First-principles data

Q: What does PBEsol give for CuAgSn6 [R-3]?
A: The lowest zone-center optical phonon frequency (negative if imaginary) is 26.62 cm-1.

Q: What does r2SCAN give for hexagonal Sc4AuHgC2 [P-6m2]?
A: The density ρ is 7.164 g/cm³, the average nearest-neighbor distance ⟨d_NN⟩ is 2.473 Å, the lattice constant a is 3.386 Å, the c-axis lattice parameter is 14.04 Å and the average distance from the Sc site to its 3 nearest neighbors is 2.304 Å.